First-principles data

We ran LAK on r²SCAN geometries on an O atom (neighbours Ga at 1.80 Å (which has 3 O), Ga at 1.87 Å (4 O), In at 2.37 Å (5 O); 2.24 Å from the defect) at an O vacancy (charge +1; the missing O was bonded to 2 In, 1 Ga and 1 Zn; nearest metals Ga at 1.6 Å, Zn at 2.0 Å, In at 2.1 Å, In at 2.5 Å and Zn at 3.3 Å) in a-InGaZnO₄ cooled at a rate of 3 × 10¹² K/s (remark: a learned potential made the glass; this form is never the stable one in HSE06) and found that its net s spin on the atom (in its PAW sphere) is 0.005 electrons and its net p spin on the atom (in its PAW sphere) is 0.061 electrons.
We ran HSE06 on r²SCAN geometries on an In atom (neighbours O at 2.06, 2.08, 2.08, 2.18 and 2.22 Å; nearest metal Zn at 2.94 Å; 6.5 Å from the defect) at an O vacancy holding one H (charge 0; as H on metal; the missing O was bonded to 1 In and 2 Zn; nearest metals Zn at 1.8 Å, In at 2.2 Å, Zn at 2.5 Å, Zn at 2.8 Å and Zn at 3.0 Å) in amorphous In-Ga-Zn-O (In:Ga:Zn = 1:3:6) (remark: a learned potential made the glass; it may ionize in a larger cell; this form is never the stable one in HSE06) and found that its net s spin on the atom (in its PAW sphere) is 0.004 electrons, its net p spin on the atom (in its PAW sphere) is 0.000 electrons and its net d spin on the atom (in its PAW sphere) is 0.000 electrons.